Calculated properties

[transition-state theory on HSE06-D3(BJ)//r2SCAN+rVV10] α-Al2O3(0001), hydroxylated, 15.3 bridging OH groups/nm², reaction O-AlH2(NEtMe2)* + H2O → O-AlH(OH)(NEtMe2)* + H2 (co-reactant's ligand exchange; following O-H* + AlH3(NEtMe2) → O-AlH2(NEtMe2)* + H2; the grafted Al is bonded to one O and one OH of the surface), 1.37 nm² supercell (remark: r2SCAN+rVV10 missed its lab check on barriers; other bonds change too): log10 of the rate of crossing the barrier in s⁻¹ (from the gas at 1 Torr, per free site, 100 °C) = 3.9, log10 of the rate of crossing the barrier in s⁻¹ (from the gas at 1 Torr, per free site, 200 °C) = 3.7, log10 of the rate of crossing the barrier in s⁻¹ (from the gas at 1 Torr, per free site, 300 °C) = 3.6, log10 of the rate of crossing the barrier in s⁻¹ (from the gas at 1 Torr, per free site, 400 °C) = 3.6, log10 of the rate constant of crossing the barrier in s⁻¹ (from the adsorbed state, 100 °C) = 5.7, log10 of the rate constant of crossing the barrier in s⁻¹ (from the adsorbed state, 200 °C) = 7.2
[transition-state theory on RPBE//r2SCAN+rVV10] SiO2(101) surface (α-cristobalite) bearing 4.9 OH/nm² as single silanols, reaction O-Fe(C5H5)* + NH3 → O-Fe(NH2)* + CpH (co-reactant's ligand exchange; following O-H* + FeCp2 → O-Fe(C5H5)* + CpH; the grafted Fe is bonded to one O and one OH of the surface), 1.63 nm² supercell (remark: r2SCAN+rVV10 missed its lab check on barriers; a lower path may exist): log10 of the rate of crossing the barrier in s⁻¹ (from the gas at 1 Torr, per free site, 200 °C) = -6.9, log10 of the rate of crossing the barrier in s⁻¹ (from the gas at 1 Torr, per free site, 300 °C) = -5.4, log10 of the rate of crossing the barrier in s⁻¹ (from the gas at 1 Torr, per free site, 400 °C) = -4.2, log10 of the rate constant of crossing the barrier in s⁻¹ (from the adsorbed state, 100 °C) = -3.9, log10 of the rate constant of crossing the barrier in s⁻¹ (from the adsorbed state, 200 °C) = -0.5, log10 of the rate constant of crossing the barrier in s⁻¹ (from the adsorbed state, 300 °C) = 1.8
[transition-state theory on RPBE//r2SCAN+rVV10] 2×1-reconstructed Si(001), otherwise H-terminated, reaction Si4H10(g) → Si2H5* + Si2H5* (dissociative adsorption) at the two atoms of one dimer (bare Si and bare Si), 2.36 nm² supercell (remark: r2SCAN+rVV10 missed its lab check on barriers; a lower path may exist): log10 of the rate of crossing the barrier in s⁻¹ (from the gas at 1 Torr, per free site, 400 °C) = -6.7
[transition-state theory on HSE06-D3(BJ)//r2SCAN+rVV10] F-Ge(100) surface (2×1, 1 F on each dimer atom), etch step (*Ge)2(*GeF)GeF + H2O(g) → (*Ge)2GeF(OH) + *GeHF (H2O breaking the Ge-Ge dimer bond), cell area 1.28 nm² (remark: r2SCAN+rVV10 missed its lab check on barriers): log10 of the rate of crossing the barrier in s⁻¹ (from the gas at 1 Torr, per free site, 25 °C) = -1.5, log10 of the rate of crossing the barrier in s⁻¹ (from the gas at 1 Torr, per free site, 250 °C) = 0.0, log10 of the rate of crossing the barrier in s⁻¹ (from the gas at 1 Torr, per free site, 600 °C) = 1.0, log10 of the rate constant of crossing the barrier in s⁻¹ (from the adsorbed state, 25 °C) = -0.7, log10 of the rate constant of crossing the barrier in s⁻¹ (from the adsorbed state, 250 °C) = 4.9, log10 of the rate constant of crossing the barrier in s⁻¹ (from the adsorbed state, 600 °C) = 7.9
[transition-state theory on rev-vdW-DF2//r2SCAN+rVV10] (0001) face of beta-Si3N4 bearing 6.0 fluorine atoms and 6.0 NH per square nanometer, ligand transfer F* + AlCl(CH3)2 → CH3* + AlFCl(CH3), which hands CH3 to a top Si atom (originally bonded to 3 N and 1 F), 1.50 nm² supercell (remark: r2SCAN+rVV10 missed its lab check on barriers; a higher saddle may lie on the way): log10 of the rate of crossing the barrier in s⁻¹ (from the gas at 1 Torr, per free site, 150 °C) = -13.9, log10 of the rate of crossing the barrier in s⁻¹ (from the gas at 1 Torr, per free site, 250 °C) = -11.5, log10 of the rate of crossing the barrier in s⁻¹ (from the gas at 1 Torr, per free site, 350 °C) = -9.8, log10 of the rate constant of crossing the barrier in s⁻¹ (from the adsorbed state, 150 °C) = -9.5, log10 of the rate constant of crossing the barrier in s⁻¹ (from the adsorbed state, 250 °C) = -5.6, log10 of the rate constant of crossing the barrier in s⁻¹ (from the adsorbed state, 350 °C) = -2.9
[transition-state theory on rev-vdW-DF2//r2SCAN+rVV10] bare monoclinic WO3(001), etch step CF4(g) → CF3 (on 1 O) + F (on 1 W) (CF4 breaking its C-F bond), 1.08 nm² cell (remark: not checked against measurements; a lower path may exist): log10 of the rate of crossing the barrier in s⁻¹ (from the gas at 1 Torr, per free site, 25 °C) = -37.1, log10 of the rate of crossing the barrier in s⁻¹ (from the gas at 1 Torr, per free site, 250 °C) = -20.4, log10 of the rate of crossing the barrier in s⁻¹ (from the gas at 1 Torr, per free site, 600 °C) = -11.3, log10 of the rate constant of crossing the barrier in s⁻¹ (from the adsorbed state, 25 °C) = -30.1, log10 of the rate constant of crossing the barrier in s⁻¹ (from the adsorbed state, 250 °C) = -12.1
[transition-state theory on r2SCAN+rVV10] hydroxylated bixbyite In2O3(111) with 3.4×10¹⁴ cm⁻² bridging OH groups, reaction O-InMe2* + H2O2 → O-InMe(OMe)* + H2O (oxidant's insertion; following O-H* + InMe3 → O-InMe2* + CH4; the grafted In is bonded to one O and one OH of the surface), 1.78 nm² supercell (remark: not checked against measurements; a higher saddle may lie on the way; a lower path may exist; other bonds change too; the barrier may be largely the molecule's release from another site): log10 of the rate of crossing the barrier in s⁻¹ (from the gas at 1 Torr, per free site, 400 °C) = 2.2, log10 of the rate constant of crossing the barrier in s⁻¹ (from the adsorbed state, 100 °C) = -4.0, log10 of the rate constant of crossing the barrier in s⁻¹ (from the adsorbed state, 200 °C) = -0.5, log10 of the rate constant of crossing the barrier in s⁻¹ (from the adsorbed state, 300 °C) = 1.8, log10 of the rate constant of crossing the barrier in s⁻¹ (from the adsorbed state, 400 °C) = 3.4
[transition-state theory on RPBE//r2SCAN+rVV10] H:3C-SiC(001) (2×1 reconstruction), reaction CH4(g) + H* → CH3* + H2(g) (exchange with a surface group; the two bonds swap partners) at a surface Si atom, 1.52 nm² supercell (remark: not checked against measurements): log10 of the rate of crossing the barrier in s⁻¹ (from the gas at 1 Torr, per free site, 1100 °C) = -9.8, log10 of the rate of crossing the barrier in s⁻¹ (from the gas at 1 Torr, per free site, 1350 °C) = -7.7, log10 of the rate of crossing the barrier in s⁻¹ (from the gas at 1 Torr, per free site, 1600 °C) = -6.1
[transition-state theory on HSE06-D3(BJ)//r2SCAN+rVV10] AlN(10-10), with one NH2 on each top Al and one H on each top N, reaction N-AlCl2* + NH2 → N-AlCl(NH2)* + Cl (ligand's substitution by a radical; following N-H* + AlCl3 → N-AlCl2* + HCl; the grafted Al is bonded to one N and two NH2 of the surface), 0.93 nm² cell (remark: not checked against measurements; a barrierless path may exist; the products lie above the transition state): log10 of the rate of crossing the barrier in s⁻¹ (from the gas at 1 Torr, per free site, 100 °C) = -2.3, log10 of the rate of crossing the barrier in s⁻¹ (from the gas at 1 Torr, per free site, 200 °C) = -1.2, log10 of the rate of crossing the barrier in s⁻¹ (from the gas at 1 Torr, per free site, 300 °C) = -0.4, log10 of the rate of crossing the barrier in s⁻¹ (from the gas at 1 Torr, per free site, 400 °C) = 0.1, log10 of the rate constant of crossing the barrier in s⁻¹ (from the adsorbed state, 100 °C) = 4.0, log10 of the rate constant of crossing the barrier in s⁻¹ (from the adsorbed state, 200 °C) = 5.5
[transition-state theory on rev-vdW-DF2//r2SCAN+rVV10] diamond(111):H, one H bonded to each top-layer C atom, reaction C-H* + ZnEt2 → C-ZnEt* + C2H6 (ligand exchange on a hydrogen-ended surface), 0.88 nm² supercell (remark: not checked against measurements): log10 of the rate of crossing the barrier in s⁻¹ (from the gas at 1 Torr, per free site, 100 °C) = -29.4, log10 of the rate of crossing the barrier in s⁻¹ (from the gas at 1 Torr, per free site, 200 °C) = -23.1, log10 of the rate of crossing the barrier in s⁻¹ (from the gas at 1 Torr, per free site, 300 °C) = -18.9, log10 of the rate of crossing the barrier in s⁻¹ (from the gas at 1 Torr, per free site, 400 °C) = -15.9, log10 of the rate constant of crossing the barrier in s⁻¹ (from the adsorbed state, 100 °C) = -22.5, log10 of the rate constant of crossing the barrier in s⁻¹ (from the adsorbed state, 200 °C) = -15.1
[transition-state theory on RPBE//r2SCAN+rVV10] hydroxylated m-HfO2(-111) (2.3 terminal OH nm⁻², 2.3 bridging OH nm⁻²), reaction Cr(CO)6 → Cr(CO)5* + CO (neutral ligand's displacement), 1.31 nm² supercell (remark: not checked against measurements; the barrier may be largely the molecule's release from another site): log10 of the rate of crossing the barrier in s⁻¹ (from the gas at 1 Torr, per free site, 100 °C) = -26.9, log10 of the rate of crossing the barrier in s⁻¹ (from the gas at 1 Torr, per free site, 200 °C) = -20.9, log10 of the rate of crossing the barrier in s⁻¹ (from the gas at 1 Torr, per free site, 300 °C) = -16.9, log10 of the rate of crossing the barrier in s⁻¹ (from the gas at 1 Torr, per free site, 400 °C) = -14.2
[transition-state theory on RPBE//r2SCAN+rVV10] clean InP(110) surface, etch step *InF + HF(g) → *InF-F + H (on 1 P), where F is shared with In (HF splitting its H-F bond; once the site has reacted with 1 HF), 1.47 nm² supercell (remark: not checked against measurements; a barrierless path may exist; a higher saddle may lie on the way; a lower path may exist): log10 of the rate of crossing the barrier in s⁻¹ (from the gas at 1 Torr, per free site, 600 °C) = 3.8, log10 of the rate constant of crossing the barrier in s⁻¹ (from the adsorbed state, 25 °C) = 4.7, log10 of the rate constant of crossing the barrier in s⁻¹ (from the adsorbed state, 250 °C) = 8.5, log10 of the rate constant of crossing the barrier in s⁻¹ (from the adsorbed state, 600 °C) = 10.6
[transition-state theory on rev-vdW-DF2//r2SCAN+rVV10] pristine GaAs(110), etch step CH3F(g) → CH3 (on 1 As) + F (on 1 Ga) (CH3F breaking its C-F bond), cell area 1.35 nm² (remark: not checked against measurements): log10 of the rate of crossing the barrier in s⁻¹ (from the gas at 1 Torr, per free site, 25 °C) = -3.8, log10 of the rate of crossing the barrier in s⁻¹ (from the gas at 1 Torr, per free site, 250 °C) = -1.4, log10 of the rate of crossing the barrier in s⁻¹ (from the gas at 1 Torr, per free site, 600 °C) = 0.2, log10 of the rate constant of crossing the barrier in s⁻¹ (from the adsorbed state, 25 °C) = 0.7, log10 of the rate constant of crossing the barrier in s⁻¹ (from the adsorbed state, 250 °C) = 5.1, log10 of the rate constant of crossing the barrier in s⁻¹ (from the adsorbed state, 600 °C) = 7.4
[transition-state theory on rev-vdW-DF2//r2SCAN+rVV10] InN(0001)-(2×2):H with N adatoms, reaction SiH4(g) + H* → SiH3* + H2(g) (exchange with a surface group; the molecule's Si atom gives one of its own H atoms to the leaving group, and takes the surface's) at a surface N adatom, 1.30 nm² supercell (remark: not checked against measurements; a higher saddle may lie on the way): log10 of the rate of crossing the barrier in s⁻¹ (from the gas at 1 Torr, per free site, 400 °C) = -7.5, log10 of the rate of crossing the barrier in s⁻¹ (from the gas at 1 Torr, per free site, 550 °C) = -4.7, log10 of the rate of crossing the barrier in s⁻¹ (from the gas at 1 Torr, per free site, 700 °C) = -2.7, log10 of the rate constant of crossing the barrier in s⁻¹ (from an intermediate, 400 °C) = -8.4, log10 of the rate constant of crossing the barrier in s⁻¹ (from an intermediate, 550 °C) = -4.0, log10 of the rate constant of crossing the barrier in s⁻¹ (from an intermediate, 700 °C) = -1.0
[transition-state theory on rev-vdW-DF2//r2SCAN+rVV10] bare anatase TiO2(001), etch step CH3Cl(g) → CH3 (on 1 O) + Cl (on 1 Ti), with the surface's Ti-O parted (CH3Cl breaking its C-Cl bond), 1.28 nm² cell (remark: not checked against measurements; the surface is metastable, as it has a lower form): log10 of the rate of crossing the barrier in s⁻¹ (from the gas at 1 Torr, per free site, 25 °C) = -5.0, log10 of the rate of crossing the barrier in s⁻¹ (from the gas at 1 Torr, per free site, 250 °C) = -2.2, log10 of the rate of crossing the barrier in s⁻¹ (from the gas at 1 Torr, per free site, 600 °C) = -0.4, log10 of the rate constant of crossing the barrier in s⁻¹ (from the adsorbed state, 25 °C) = -2.0, log10 of the rate constant of crossing the barrier in s⁻¹ (from the adsorbed state, 250 °C) = 4.0, log10 of the rate constant of crossing the barrier in s⁻¹ (from the adsorbed state, 600 °C) = 7.3
[transition-state theory on ωB97M-V//r2SCAN+rVV10] H-covered (000-1) surface of GaN, reaction Zn(C2H5)2(g) + H* → ZnC2H5* + C2H6(g) (exchange with a surface group; the molecule's C atom bonds to the surface group's H atom, and the rest of the molecule stays on the surface) at a surface N atom, 3/4 ML H, 1.05 nm² supercell (remark: not checked against measurements): log10 of the rate of crossing the barrier in s⁻¹ (from the gas at 1 Torr, per free site, 700 °C) = 0.4, log10 of the rate of crossing the barrier in s⁻¹ (from the gas at 1 Torr, per free site, 900 °C) = 0.4, log10 of the rate of crossing the barrier in s⁻¹ (from the gas at 1 Torr, per free site, 1100 °C) = 0.5, log10 of the rate constant of crossing the barrier in s⁻¹ (from the adsorbed state, 700 °C) = 6.1, log10 of the rate constant of crossing the barrier in s⁻¹ (from the adsorbed state, 900 °C) = 7.2, log10 of the rate constant of crossing the barrier in s⁻¹ (from the adsorbed state, 1100 °C) = 8.0